DFT results

α-Li3N by PBE+D3 → lattice constant a 3.554 Å, lattice constant c 3.776 Å [lab value: a = 3.66, c = 3.88 Å (C32 type (approximately))]